DFT results

kurgantaite (SrCaH2B5O10Cl) by v2-sregTM -> calculated largest E_g near the Fermi energy 5.448 eV, calculated ε(lowest unoccupied) − ε(highest occupied) 5.448 eV